First-principles data

Formula & Case & Method & Remark & Result \\
\hline
H-saturated Ge(100)-(2×1) dimer surface, one H per dimer atom & reaction Ge-H* + Zr(NMe2)4 → Ge-NMe2* + ZrH(NMe2)3 (ligand's swap with surface hydrogen), 1.28 nm² cell & RPBE//r²SCAN+rVV10 & not checked against measurements & kinetic barrier, largest minimum-to-TS energy rise 1.38 eV; TS energy vs. separated reactants 2.01 eV; barrier of the reverse reaction, largest rise from a local minimum to a saddle point 0.23 eV; E$_{a}$,overall incl. desorption (largest energy increase from any state to a later one) 2.01 eV \\
β-Si3N4(0001) with 6.0 F and 6.0 NH per nm² & ligand transfer F* + SiCl3(CH3) → Cl* + SiFCl2(CH3), which hands Cl to a top Si atom (originally bonded to 3 N and 1 F), 1.50 nm² cell & HSE06-D3(BJ)//r²SCAN+rVV10 & r2SCAN+rVV10 missed its lab check on barriers & E(TS) − E(adsorbed state) 2.33 eV; E$_{TS}$ relative to the separated reactants 1.84 eV; reverse barrier from the adsorbed products 2.28 eV; E$_{a}$,overall (largest rise from any state to a later one, incl. desorption) 2.33 eV \\
(101) surface of α-cristobalite SiO$_{2}$ with 4.9 Q³ silanols per nm² & reaction O-H* + O-SiH2(NEt2)* → (O)2SiH2* + HNEt2 (later ligand exchange; following O-H* + SiH2(NEt2)2 → O-SiH2(NEt2)* + HNEt2; the grafted Si is bonded to one O of the surface), 1.63 nm² cell & HSE06-D3(BJ)//r²SCAN+rVV10 with a CCSD(T) cluster correction & r2SCAN+rVV10 missed its lab check on barriers & E$_{a}$ 0.65 eV; E$_{b}$,rev from an intermediate state 0.97 eV \\
(100) silicon with a 2×1 dimer reconstruction and every dimer atom singly I-terminated & etch step (*Si)2(*SiI)SiI + HF(g) → (*Si)2(*SiI)SiF + HI(g) (HF replacing I), 1.18 nm² cell & rev-vdW-DF2//r²SCAN+rVV10 & r2SCAN+rVV10 missed its lab check on barriers; includes the strain of a crowded layer & E$_{act}$ (adsorbed reactants → TS) 1.10 eV; E$_{TS}$ (relative to separated reactants) 0.90 eV; reverse barrier from the adsorbed products 1.41 eV \\
otherwise clean Si0.5Ge0.5(001)-2×1, strained to the lattice of Si (−2.0%) & reaction CH2* → CH* + H* (decomposition of an adsorbed fragment; the group's H moves to a surface Si atom that is two bonds from its site) bridging the two atoms of one dimer (Si and Si), 2.36 nm² cell & r²SCAN+rVV10 & this method missed its lab check on barriers; one random arrangement of the alloy & activation energy E$_{a}$ 2.05 eV; reverse activation barrier E$_{a}$(rev) 1.55 eV \\